Computed values

We ran DFT (r2SCAN) on FeMnTi in Imma and found that its states at the Fermi level per eV per atom of its element (Ti 3d) is 0.38, its states at the Fermi level per eV per atom of its element (Mn 3d) is 0.65 and its states at the Fermi level per eV per atom of its element (Fe 3d) is 0.51.
We ran DFT (r2SCAN) on Pt3Zn in Cmmm and found that its states at the Fermi level per eV per atom of its element (Pt 5d) is 0.82 and its states at the Fermi level per eV per atom of its element (Zn 3d) is 0.006.
When InNb4Ta in C2/m is calculated with DFT (r2SCAN), the states at the Fermi level per eV per atom of its element (Ta 5d) is 0.60, the states at the Fermi level per eV per atom of its element (Nb 4d) is 1.03, the states at the Fermi level per eV per atom of its element (In 5s) is 0.037 and the states at the Fermi level per eV per atom of its element (In 5p) is 0.32.
When Al3Er5Ge4Ni3 in Pmmn is calculated with DFT (r2SCAN), the states at the Fermi level per eV per atom of its element (Er 5d) is 0.29, the states at the Fermi level per eV per atom of its element (Ni 3d) is 0.21, the states at the Fermi level per eV per atom of its element (Al 3p) is 0.12, the states at the Fermi level per eV per atom of its element (Ge 4s) is 0.007 and the states at the Fermi level per eV per atom of its element (Ge 4p) is 0.096.
We ran DFT (r2SCAN) on Ca3Mg2Zn in Cmcm and found that its states at the Fermi level per eV per atom of its element (Ca 3d) is 0.77 and its states at the Fermi level per eV per atom of its element (Zn 3d) is 0.005.
When Ga2Ru3Sc2 in C2/m is calculated with DFT (r2SCAN), the states at the Fermi level per eV per atom of its element (Sc 3d) is 0.17, the states at the Fermi level per eV per atom of its element (Ru 4d) is 0.37, the states at the Fermi level per eV per atom of its element (Ga 4s) is 0.016 and the states at the Fermi level per eV per atom of its element (Ga 4p) is 0.13.
When Al2La3Si2 in C2/m is calculated with DFT (r2SCAN), the states at the Fermi level per eV per atom of its element (La 5d) is 0.75, the states at the Fermi level per eV per atom of its element (La 4f) is 0.066, the states at the Fermi level per eV per atom of its element (Al 3p) is 0.21 and the states at the Fermi level per eV per atom of its element (Si 3p) is 0.18.
We ran DFT (r2SCAN) on B2Fe5Nb3 in P4/mbm and found that its states at the Fermi level per eV per atom of its element (Nb 4d) is 0.24, its states at the Fermi level per eV per atom of its element (Fe 3d) is 0.40 and its states at the Fermi level per eV per atom of its element (B 2p) is 0.097.
When La2Pt4CuZn3 in P-4m2 is calculated with DFT (r2SCAN), the states at the Fermi level per eV per atom of its element (La 5d) is 0.71, the states at the Fermi level per eV per atom of its element (La 4f) is 0.081, the states at the Fermi level per eV per atom of its element (Pt 5d) is 0.18, the states at the Fermi level per eV per atom of its element (Cu 3d) is 0.097 and the states at the Fermi level per eV per atom of its element (Zn 3d) is 0.011.
When BaAuIn2Al in I4mm is calculated with DFT (r2SCAN), the states at the Fermi level per eV per atom of its element (Ba 5d) is 0.52, the states at the Fermi level per eV per atom of its element (Au 5d) is 0.083, the states at the Fermi level per eV per atom of its element (In 5s) is 0.076, the states at the Fermi level per eV per atom of its element (In 5p) is 0.42 and the states at the Fermi level per eV per atom of its element (Al 3p) is 0.34.
We ran DFT (r2SCAN) on Co3SiV2 in P6_3/mmc and found that its states at the Fermi level per eV per atom of its element (V 3d) is 1.08, its states at the Fermi level per eV per atom of its element (Co 3d) is 0.74 and its states at the Fermi level per eV per atom of its element (Si 3p) is 0.19.
We ran DFT (r2SCAN) on WMo2 in Cmcm and found that its states at the Fermi level per eV per atom of its element (W 5d) is 0.42 and its states at the Fermi level per eV per atom of its element (Mo 4d) is 0.48.